Simulation summary

Calculations on Sr3Lu4O9 [R32] with HSE06 yield a theoretical Eg^dir of 4.71 eV.